Within rev-vdW-DF2, *CH2CH → *C2H2 + *H over Rh(211) (remark: not checked against measurements) is found to have a reaction energy for separately adsorbed reactants and products of -0.49 eV.

the reaction Al(Me-amd)Cl* → AlCl* + Me-amd* on Al-terminated θ-CuAl2(001) (Me-amd: N,N'-dimethylacetamidinate) was studied in RPBE//rev-vdW-DF2 (remark: this method puts whole depositions too far uphill), where its reaction energy for separately adsorbed reactants and products equals 0.06 eV.

Within RPBE//rev-vdW-DF2, CO2* dissociation to CO* + O* on O/Ru(10-15) with an initial coverage of 8.9 O atoms/nm² (surface cell area 1.35 nm²) (remark: not checked against measurements; the layer rearranges into a higher form than its reference, and a lower one may exist; the search may have missed a lower arrangement of the layer) is found to have a reaction energy for separately adsorbed reactants and products of 0.66 eV.

Within RPBE//rev-vdW-DF2, the elementary step Ir(CH2CHCH2)2(CH2CCH2)* + * → Ir(CH2CHCH2)2* + CH2CCH2* on Ir(111) (remark: this method puts whole depositions too far uphill) is found to have a reaction energy for separately adsorbed reactants and products of -0.45 eV.

The reaction HfCl4 → HfCl3* + Cl* on bare NiAl(110) (0.92 nm² cell) was studied in optB88-vdW//r2SCAN+rVV10 (remark: not checked against measurements), where its E(adsorbed products) − E(separated reactants) equals -1.02 eV.

The reaction N-H* + Hf(NEtMe)4 → N-Hf(NEtMe)3* + HNEtMe (Hf(NEtMe)4 = tetrakis(ethylmethylamido)hafnium) on amorphous Si2N2O with surface coverages of 1.7 nm⁻² for NH2, 3.4 nm⁻² for OH and 3.4 nm⁻² for NH (1.18 nm² supercell) was studied in HSE06-D3(BJ)//r2SCAN+rVV10 (remark: not checked against measurements; its edge-sharing tetrahedra may be unusually reactive; one patch of a glass that a learned potential made; the gaseous product is hardly bound there; the slab has a lower form), where its E(adsorbed products) − E(separated reactants) equals -1.11 eV.

The reaction O-H* + Ru(EtCp)(NC4H4) → O-Ru(NC4H4)* + EtCpH (Ru(EtCp)(NC4H4) = (ethylcyclopentadienyl)(pyrrolyl)ruthenium) on Cu2O(100) with bridging OH at an areal density of 5.6/nm², standing in for copper's native oxide (1.43 nm² supercell) was studied in r2SCAN+rVV10 (remark: not checked against measurements), where its E(adsorbed products) − E(separated reactants) equals 0.32 eV, its overall energy change of reaction from isolated reactants to isolated products equals 1.15 eV and its energy cost of desorbing the volatile by-product equals 0.83 eV.

Within optB88-vdW//rev-vdW-DF2, the elementary step CH2CC* → CH2C* + C* on the Ru/Si-terminated (110) surface of RuSi in the CsCl structure (remark: not checked against measurements) is found to have a reaction energy for separately adsorbed reactants and products of 0.13 eV.

the reaction Ti(C2H4)Cl3* → TiCl3* + C2H4* on Al-terminated γ-TiAl(110) was studied in rev-vdW-DF2 (remark: this method puts whole depositions too far uphill), where its reaction energy for separately adsorbed reactants and products equals 0.54 eV.

the reaction TaI* + H* → Ta* + HI* on Si-terminated TaSi2(10-12) was studied in r2SCAN+rVV10//rev-vdW-DF2 (remark: this method puts whole depositions too far uphill), where its reaction energy for separately adsorbed reactants and products equals 2.94 eV.

Within RPBE//rev-vdW-DF2, the reaction (EtCp)* → cyclo[C(CHCH3)CHCHCHCH]* + H* on Al/Ir-terminated IrAl(110) (remark: not checked against measurements) is found to have a reaction energy for separately adsorbed reactants and products of -0.27 eV.

Within optB88-vdW//rev-vdW-DF2, PO* dissociation to O* and P* on the Si-terminated Mo3Si(110) surface (remark: not checked against measurements) is found to have a reaction energy for separately adsorbed reactants and products of -0.74 eV.